Calculations on one Ne atom in amorphous BN with sp² bonding (one amorphous cell, at its B7N7 ring bottleneck, nearest atom 1.63 Å from the center in the gas-free matrix, minimum penetrant–matrix distance Ne–N 2.33 Å) with transition-state theory on r²SCAN+rVV10 (remark: not checked against measurements; the glass is a bond-switching model; bonds of the glass change; uncertain by an order of magnitude or more; a real film may be far more permeable) yield a log10(P in mol/m/s/Pa) for the given cell, dilute-gas regime, 25 °C of -40.8, a log10(P in mol/m/s/Pa) for the given cell, dilute-gas regime, 200 °C of -30.9 and a log10(P in mol/m/s/Pa) for the given cell, dilute-gas regime, 400 °C of -25.9. With transition-state theory on PBE0-D3(BJ) on r²SCAN+rVV10 geometries, we obtain for one CO molecule in organosilicate glass (SiCOH) with CH2 as a quarter of its bridges (modelled as Si32C16O48H32) (remark: not checked against measurements; the glass is a bond-switching model; uncertain by an order of magnitude or more; a real film may be far more permeable; in some cells the top is approximate, as no saddle converged) a 5-cell median of log₁₀ permeability at 25 °C in the dilute limit, with permeability in mol·m/(m²·s·Pa) of -24.4, a 5-cell median of log₁₀ permeability at 200 °C in the dilute limit, with permeability in mol·m/(m²·s·Pa) of -20.9 and a 5-cell median of log₁₀ permeability at 400 °C in the dilute limit, with permeability in mol·m/(m²·s·Pa) of -19.1. With transition-state theory on r²SCAN on r²SCAN+rVV10 geometries, we obtain for one CH4 molecule in non-crystalline SiBCN with 8 atom % H (represented by Si$_{28}$B$_{24}$N$_{54}$C$_{8}$H$_{10}$) (remark: not checked against measurements; the glass is a bond-switching model; for the intact gas, which may also react with the glass; uncertain by an order of magnitude or more; a real film may be far more permeable) a 5-cell median of log₁₀ permeability at 200 °C in the dilute limit, with permeability in mol·m/(m²·s·Pa) of -41.0 and a 5-cell median of log₁₀ permeability at 400 °C in the dilute limit, with permeability in mol·m/(m²·s·Pa) of -33.4. With transition-state theory on r²SCAN on r²SCAN+rVV10 geometries, we obtain for one triplet O2 molecule in non-crystalline SiOCN with 11 atom % H (represented by Si$_{40}$O$_{40}$N$_{18}$C$_{10}$H$_{14}$) (remark: not checked against measurements; the glass is a bond-switching model; the search can miss sites where the gas takes an electron or reacts; uncertain by an order of magnitude or more; a real film may be far more permeable; in some cells the barrier is only a lower bound for its path) a 5-cell median of log₁₀ permeability at 25 °C in the dilute limit, with permeability in mol·m/(m²·s·Pa) of -27.9, a 5-cell median of log₁₀ permeability at 200 °C in the dilute limit, with permeability in mol·m/(m²·s·Pa) of -23.0 and a 5-cell median of log₁₀ permeability at 400 °C in the dilute limit, with permeability in mol·m/(m²·s·Pa) of -20.5. Calculations on one CO molecule in P2O5-SiO2 glass with an atomic ratio Si:P of 8:1 (model composition Si$_{32}$P$_{4}$O$_{74}$) with transition-state theory on PBE0-D3(BJ) on r²SCAN+rVV10 geometries (remark: not checked against measurements; the glass is a bond-switching model; uncertain by an order of magnitude or more; a real film may be far more permeable; in some cells what the saddle joins is unconfirmed, or the top is approximate, as no saddle converged) yield a 5-cell median of log₁₀ permeability at 25 °C in the dilute limit, with permeability in mol·m/(m²·s·Pa) of -29.8, a 5-cell median of log₁₀ permeability at 200 °C in the dilute limit, with permeability in mol·m/(m²·s·Pa) of -24.6, a 5-cell median of log₁₀ permeability at 400 °C in the dilute limit, with permeability in mol·m/(m²·s·Pa) of -21.9 and a 5-cell median of log₁₀ permeability at 900 °C in the dilute limit, with permeability in mol·m/(m²·s·Pa) of -19.0. With transition-state theory on rev-vdW-DF2 on r²SCAN+rVV10 geometries, we obtain for one NH3 molecule in amorphous Si$_{40}$C$_{44}$H$_{60}$ (SiC:H, [H] = 42 at.%) (remark: not checked against measurements; the glass is a bond-switching model; uncertain by an order of magnitude or more; a real film may be far more permeable; in some cells a lower path may be missing) a 5-cell median of log₁₀ permeability at 25 °C in the dilute limit, with permeability in mol·m/(m²·s·Pa) of -40.4, a 5-cell median of log₁₀ permeability at 200 °C in the dilute limit, with permeability in mol·m/(m²·s·Pa) of -31.4 and a 5-cell median of log₁₀ permeability at 400 °C in the dilute limit, with permeability in mol·m/(m²·s·Pa) of -26.8. Calculations on one H2 molecule in Si$_{2}$N$_{2}$O glass (bottleneck in one glass cell, ring composition 5 Si + 5 N, center-to-nearest-atom distance 2.09 Å in the unperturbed host, shortest contact r(H···O) = 2.21 Å) with transition-state theory on r²SCAN+rVV10 (remark: not checked against measurements; a learned potential made the glass; uncertain by an order of magnitude or more; a real film may be far more permeable) yield a log10(P in mol/m/s/Pa) for the given cell, dilute-gas regime, 25 °C of -35.0, a log10(P in mol/m/s/Pa) for the given cell, dilute-gas regime, 200 °C of -27.1, a log10(P in mol/m/s/Pa) for the given cell, dilute-gas regime, 400 °C of -23.1 and a log10(P in mol/m/s/Pa) for the given cell, dilute-gas regime, 900 °C of -19.0. With transition-state theory on r²SCAN on r²SCAN+rVV10 geometries, we obtain for one Kr atom in fluorosilicate glass (SiOF) with 7% F (modelled as Si36F8O68) (remark: not checked against measurements; the glass is a bond-switching model; uncertain by an order of magnitude or more; a real film may be far more permeable) a 5-cell median of log₁₀ permeability at 200 °C in the dilute limit, with permeability in mol·m/(m²·s·Pa) of -27.4, a 5-cell median of log₁₀ permeability at 400 °C in the dilute limit, with permeability in mol·m/(m²·s·Pa) of -23.4 and a 5-cell median of log₁₀ permeability at 900 °C in the dilute limit, with permeability in mol·m/(m²·s·Pa) of -19.4.